DFT results

As measured, unstrained MgAl2O4 (Fd-3m) has an electronic permittivity of 3 (square of refractive index). As measured, unstrained MgAl2O4 (spinel, Fd-3m) has a refractive index of 1.719 (at 589 nm, natural mineral). r²SCAN predicts that normal spinel MgAl<sub>2</sub>O<sub>4</sub> (under uniaxial strain of +2.4% in the [111] direction, other dimensions fixed) has a lowest zone-centre optic mode frequency (negative when imaginary) of 256.8 1/cm, an ε<sub>∞</sub> (isotropic average) of 2.920, an orientationally averaged refractive index in the long-wavelength limit of 1.709 and a birefringence n<sub>∥</sub> − n<sub>⊥</sub> relative to the optic axis of 0.012.